First-principles data

At the DD-RSH-CAM level, an Ag-for-Ga substitution (AgGa) in GaAl3P4 (P-43m, No. 215) (chemically ordered alloy) (remark: less sure for a partly filled d or f shell) shows an E(0/+1) - E_VBM of 0.29 eV, an E_CBM - E(0/+1) of 2.17 eV, an E(-1/0) - E_VBM of 0.82 eV, an E_CBM - E(-1/0) of 1.64 eV, an E(-2/-1) - E_VBM of 1.30 eV and an E_CBM - E(-2/-1) of 1.16 eV.
According to r2SCAN+rVV10, wurtzite GaN alloyed with Be and Ti at 12.5% and 12.5% of the cation sites, respectively (unstressed, one Ga36Be6Ti6N48 SQS, +P to −P along the lowest unconstrained path located, 48 f.u. switched) has a volume per cation site (TS) of 22.41 Å3, a ratio of lattice constants c/a at the transition state of 1.631 and a calculated band gap (at the transition state) of 1.91 eV.
At the ωB97X-D3(BJ) level, the protolytic elimination of HCl from AlCl3 + CH3CH2OH to form Al(CH3CH2O)Cl2 in the gas phase shows a ΔrS(298 K, 1 bar) of -5.9 J/(mol K) and a ZPE contribution to the enthalpy of reaction of -10.0 kJ/mol.
At the GGA-PBEsol level, HfO2 (polar orthorhombic, Pca2_1) co-doped with Y on 6.25% and Gd on 6.25% of cation sites, with charge-compensating vacancies on 3.12% of the O sublattice (stress-free, single Hf28Y2Gd2O62 special quasirandom structure, collective polarization reversal through the Pbcm intermediate with oxygen crossing the cation planes) (remark: not checked against measurements) shows a switching barrier Eb of 176.8 meV per formula unit, an energy difference between the reversed and initial states at fixed dopant positions of 21.4 meV per formula unit and a spontaneous polarization Ps (half the switched charge along c) of 69.5 μC cm⁻².
At the r2SCAN meta-GGA level, Au on B's site in zinc-blende BP (F-43m) shows a shortest Au–P separation, defect charge -1 of 2.21 Å and a Δr(Au) from the lattice site, q = -1 of 0.12 Å.
According to HSE06 at r2SCAN's lattice, B on C's site next to interstitial F in 4H-SiC (P63mc) (4H polytype, charge +4, Cs symmetry) has a ⟨d(B–C)⟩ (defect B, 3 neighbors, 96-site cell, 1 k-point) of 1.749 Å and a shortest F–Si bond length at the defect (96-site supercell, single k-point) of 1.733 Å.
At the one-shot HSE06 on r2SCAN+rVV10 orbitals and geometries level, a slab model of the monoclinic ZrO2 (-111) surface (P21/c, free-standing, 6 cation layers) (2×1 cell, bare, 2 Y_Zr + 1 V_O per 89 Å² cell, dopants in the second cation layer) (remark: not checked against measurements; includes a move of the O vacancy to the surface; the k-mesh can miss a band edge) shows an ionization energy of the surface near the dopants of 7.28 eV, an E_vac − E_VBM at the far surface of 7.59 eV, a surface electron affinity on the side of the slab closer to the dopants of 2.14 eV, a far-side electron affinity of 2.45 eV and a calculated band gap (counting any surface states) of 5.14 eV.
According to HISS, a Pb-for-Mg substitution (PbMg) in rock-salt MgO (total spin moment of 1 μB in the +1 charge state and 0 μB in the 0 charge state) (remark: such values missed their lab check) has an emission FWHM at 0 K for electron capture in charge state +1 of 0.81 eV and an emission FWHM at 0 K for hole capture in charge state 0 of 0.73 eV.